Compound	Case	Method	Remark	O 1s binding energy shift without final-state effects, relative to the O average in the defect-free film [eV]	Initial-state oxygen 1s core-electron binding energy minus that of the same atom without the defect [eV]
am-InGaZnO4	O atom (neighbours Ga at 1.85 Å (which has 4 O), In at 2.12 Å (5 O), In at 2.15 Å (5 O); 3.63 Å from the defect) at an O vacancy holding two H (charge 0; as two H on metals; the missing O was bonded to 3 In and 1 Ga; nearest metals Ga at 1.7 Å, In at 2.1 Å, In at 2.3 Å, In at 2.6 Å and Zn at 3.4 Å)	DFT (r2SCAN)	not checked against measurements; a learned potential made the glass; with the core hole its sign may differ	-0.06	-0.51
amorphous In-Ga oxide (In:Ga = 3:1)	O atom (bonded to 2 In and 1 Ga; to 3 In and 1 Ga without the defect; 2.47 Å from the defect) at an O vacancy (charge +2; the missing O was bonded to 2 In and 1 Ga; nearest metals In at 2.1 Å, Ga at 2.4 Å, In at 2.8 Å, In at 3.1 Å and In at 3.5 Å)	DFT (r2SCAN)	not checked against measurements; a learned potential made the glass; includes a lasting rearrangement of the glass; without the cell's charged background, about 0.2 eV higher per unit of positive charge; with the core hole its sign may differ	0.06	-0.46
amorphous 4:1:1 indium-gallium-zinc oxide	O atom (bonded to 4 In; 3.44 Å from the defect) at an O vacancy holding one H (charge -1; as H on metal; the missing O was bonded to 1 In and 2 Ga; nearest metals Zn at 1.7 Å, In at 1.8 Å, In at 2.3 Å, In at 2.4 Å and Ga at 3.5 Å)	DFT (r2SCAN)	not checked against measurements; a learned potential made the glass; metals trap two of the electrons, and in HSE06 such forms are almost never as stable as charge +1; without the cell's charged background, about 0.2 eV higher per unit of positive charge; with the core hole its sign may differ	0.04	-0.13
amorphous 3:1:2 indium-gallium-zinc oxide	O atom (bonded to 3 In and 1 Zn; 3.68 Å from the defect) (the higher in shift of 2 such) at interstitial H (charge -1; as a hydroxyl; nearest metals Zn at 2.3 Å, In at 2.4 Å, In at 2.7 Å, In at 2.8 Å and In at 3.0 Å)	DFT (r2SCAN)	not checked against measurements; a learned potential made the glass; metals trap two of the electrons, and in HSE06 such forms are almost never as stable as charge +1; includes a lasting rearrangement of the glass; without the cell's charged background, about 0.2 eV higher per unit of positive charge; with the core hole its sign may differ	0.61	0.27
am-In2O3	O atom (bonded to 3 In; 3.19 Å from the defect) at interstitial H (charge -1; as a hydroxyl; nearest metals In at 2.7 Å, In at 2.8 Å, In at 2.9 Å, In at 3.0 Å and In at 3.1 Å)	DFT (r2SCAN)	not checked against measurements; a learned potential made the glass; it may ionize in a larger cell; metals trap two of the electrons, and in HSE06 such forms are almost never as stable as charge +1; without the cell's charged background, about 0.2 eV higher per unit of positive charge; with the core hole its sign may differ	-0.20	0.02